Simulation summary

Within RPBE at r²SCAN's lattice, a defect pair of substitutional Hf on the Al site and substitutional N on the O site in rhombohedral perovskite LAO (charge state 0, C1 symmetry) (remark: the structure changed as it relaxed) is found to have a N-Al bond distance at the defect site of 1.861 Å.